The Sr–C complex (Sr_{Hf}–C_{O}) in orthorhombic HfO2 (hafnia) [Pca2_1, orthorhombic] (charge +1, at a 3-fold site of O, C1 symmetry, local vibrational mode: the highest of 2) was studied in DFT (r2SCAN) (remark: its lab check passed, but had no case like this), where its harmonic isotope shift ν(¹³C) − ν(¹²C) for substitution of the defect C atom equals -26.2 1/cm and its ¹⁶O → ¹⁸O isotope shift of the harmonic frequency for an O atom 1.39 Å from the defect C atom equals -15.9 1/cm.

Within DFT (r2SCAN), the Si–O complex (Si_{Al}–O_{N}) in AlN (aluminum nitride) (charge 0, Cs symmetry, local vibrational mode: the highest of 2, mostly of atoms other than the defect's O and Si, in a phonon gap) (remark: its lab check passed, but had no case like this) is found to have a change in harmonic wavenumber when the defect's silicon-28 atom is replaced by silicon-30 of -1.8 1/cm.